Calculated properties

Q: What does PET-OMat-S (machine-learned potential) give for TaMo2 (space group I4/mmm)?
A: The minimum optical phonon frequency ω_min at the Γ point (imaginary modes negative) is 162.7 cm⁻¹.

Task: estimate the MACE-MPA-0+D3(BJ) (machine-learned potential) result for WMoSe2Te2 (space group P3m1) (-1.6% uniaxial strain along [1-100]).
Answer: minimum optical phonon frequency ω_min at the Γ point (imaginary modes negative) 17.68 cm⁻¹

Task: estimate the r2SCAN meta-GGA result for In2AlSb3 (space group P3m1).
Answer: minimum optical phonon frequency ω_min at the Γ point (imaginary modes negative) 24.84 cm⁻¹

Task: estimate the MACE-MPA-0 (machine-learned potential) result for BaSrSn2S6 (space group P-6m2).
Answer: minimum optical phonon frequency ω_min at the Γ point (imaginary modes negative) -94.42 cm⁻¹

Q: What does r2SCAN meta-GGA give for MgHgZn2Te4 (space group P-4m2) (uniaxially strained by -0.75% along [100])?
A: The minimum optical phonon frequency ω_min at the Γ point (imaginary modes negative) is 26.21 cm⁻¹.

Q: What does MACE-MPA-0 (machine-learned potential) give for Ag2CuSn (space group Pm)?
A: The minimum optical phonon frequency ω_min at the Γ point (imaginary modes negative) is 42.16 cm⁻¹.

Task: estimate the DFT (PBEsol) result for A-type Lu2O3 (space group P-3m1).
Answer: minimum optical phonon frequency ω_min at the Γ point (imaginary modes negative) 100.9 cm⁻¹

Q: What does DFT (PBEsol) give for BaTiO2S (space group Pmm2) (-1.6% biaxial strain in the (010) plane)?
A: The minimum optical phonon frequency ω_min at the Γ point (imaginary modes negative) is -68.24 cm⁻¹.

Q: What does r2SCAN+D3(BJ)-ATM give for InAl2P2Sb (space group P3m1)?
A: The minimum optical phonon frequency ω_min at the Γ point (imaginary modes negative) is 48.75 cm⁻¹.

Q: What does DFT (PBE) give for a free-standing 2D crystal of ordered W0.5Mo0.5Se2 (+2.25% in-plane uniaxial strain perpendicular to the shortest lattice vector, other dimensions fixed)?
A: The minimum optical phonon frequency ω_min at the Γ point (imaginary modes negative) is 96.18 cm⁻¹.

Q: What does MACE-MPA-0 (machine-learned potential) give for NaAgSe (space group P4/nmm) (under biaxial strain of -1.5% in the (001) plane)?
A: The minimum optical phonon frequency ω_min at the Γ point (imaginary modes negative) is 60.89 cm⁻¹.

Task: estimate the DFT (PBEsol) result for antifluorite Rb2Se (space group Fm-3m).
Answer: minimum optical phonon frequency ω_min at the Γ point (imaginary modes negative) 77.78 cm⁻¹, mean high-frequency relative permittivity 3.408, isotropically averaged refractive index n(λ → ∞) 1.846 and optical anisotropy Δn (n_e − n_o) 0.000

Q: What does EAM (force field) give for L12 PdAu3 (space group Pm-3m) (+3% uniaxial strain along [001], other dimensions held)?
A: The minimum optical phonon frequency ω_min at the Γ point (imaginary modes negative) is 72.76 cm⁻¹.

Q: What does DFT (PBE) give for Hg2GaAlO4 (space group P-3m1)?
A: The minimum optical phonon frequency ω_min at the Γ point (imaginary modes negative) is -86.09 cm⁻¹.

Task: estimate the DFT (PBEsol) result for AgNiCu2 (space group P4mm).
Answer: minimum optical phonon frequency ω_min at the Γ point (imaginary modes negative) 114.9 cm⁻¹

Q: What does PET-OMAD-S+D3(BJ) (machine-learned potential) give for 2H-WSe2?
A: The minimum optical phonon frequency ω_min at the Γ point (imaginary modes negative) is 29.65 cm⁻¹.

Q: What does DFT (PBE) give for PbSn (space group R-3m) (under biaxial strain of +3% in the (10-10) plane)?
A: The minimum optical phonon frequency ω_min at the Γ point (imaginary modes negative) is 21.44 cm⁻¹.

Q: What does r2SCAN meta-GGA give for L12-ordered Fe3Pt (+2% biaxial (001) strain at constant perpendicular cell length)?
A: The minimum optical phonon frequency ω_min at the Γ point (imaginary modes negative) is 94.16 cm⁻¹.

Q: What does GFN1-xTB (tight binding) give for Ga2AlP3 (space group I-4m2) (-2.4% biaxial (001) strain at constant perpendicular cell length)?
A: The minimum optical phonon frequency ω_min at the Γ point (imaginary modes negative) is 84.53 cm⁻¹.

Task: estimate the PET-OMat-S (machine-learned potential) result for ZrSiC2 (space group R3m).
Answer: minimum optical phonon frequency ω_min at the Γ point (imaginary modes negative) 137.0 cm⁻¹

Task: estimate the rigid-ion Morse (force field) result for SnGe2SiO8 (space group Pmmm).
Answer: minimum optical phonon frequency ω_min at the Γ point (imaginary modes negative) -160.0 cm⁻¹

Q: What does CHGNet 0.3.0 (machine-learned potential) give for HfZrO4 (space group P-4m2) (at 12 GPa)?
A: The minimum optical phonon frequency ω_min at the Γ point (imaginary modes negative) is 125.7 cm⁻¹.

Q: What does SevenNet-l3i5 (machine-learned potential) give for half-Heusler LuNiBi (space group F-43m) (constrained to the MgNiBi lattice)?
A: The minimum optical phonon frequency ω_min at the Γ point (imaginary modes negative) is 118.3 cm⁻¹.

Task: estimate the PET-OMAD-S (machine-learned potential) result for ordered ZnS0.5Te0.5 (space group R3m) (under biaxial strain of -1.6% in the (0001) plane).
Answer: minimum optical phonon frequency ω_min at the Γ point (imaginary modes negative) 50.23 cm⁻¹

Q: What does GFN1-xTB (tight binding) give for a free-standing 2D crystal of TiSe2 (isotropic in-plane strain of +3%)?
A: The minimum optical phonon frequency ω_min at the Γ point (imaginary modes negative) is 139.5 cm⁻¹.

Q: What does DFT (PBEsol) give for ilmenite-type LiAsO3 (space group R-3) (under biaxial strain of +1.6% in the (0001) plane)?
A: The minimum optical phonon frequency ω_min at the Γ point (imaginary modes negative) is 196.3 cm⁻¹, the mean high-frequency relative permittivity is 3.688, the isotropically averaged refractive index n(λ → ∞) is 1.921 and the optical anisotropy Δn (n_e − n_o) is -0.250.

Q: What does GFN1-xTB (tight binding) give for rock salt AgCl (+2.4% biaxial (111) strain at constant perpendicular cell length)?
A: The minimum optical phonon frequency ω_min at the Γ point (imaginary modes negative) is 93.71 cm⁻¹.

Q: What does DFT (PBE) give for SrCaSn2O6 (space group P4/mmm)?
A: The minimum optical phonon frequency ω_min at the Γ point (imaginary modes negative) is -127.0 cm⁻¹.

Q: What does PET-OMat-S (machine-learned potential) give for cubic AlP (under biaxial strain of +0.8% in the (001) plane)?
A: The minimum optical phonon frequency ω_min at the Γ point (imaginary modes negative) is 422.4 cm⁻¹.

Q: What does PET-OMat-S (machine-learned potential) give for NbSiC2 (space group P63mc)?
A: The minimum optical phonon frequency ω_min at the Γ point (imaginary modes negative) is 66.31 cm⁻¹.

Task: estimate the GFN1-xTB (tight binding) result for ordered Si0.5Ge0.5 (space group Ama2) (uniaxially strained by -0.8% along [100]).
Answer: minimum optical phonon frequency ω_min at the Γ point (imaginary modes negative) 58.72 cm⁻¹

Task: estimate the CHGNet 0.3.0+D3(BJ) (machine-learned potential) result for CdHgS2 (space group P-4m2) (+2.25% shear strain between [110] and [001]).
Answer: minimum optical phonon frequency ω_min at the Γ point (imaginary modes negative) 37.69 cm⁻¹